Ca3S2Br2 (space group I4/mmm)
functional: vdW-DF-cx
mean atomic volume: 27.1 A^3/atom

Sr2BC2N2(CN) (space group Cm)
functional: r²SCAN+rVV10
net magnetic moment μ: 0.00 μ_B/atom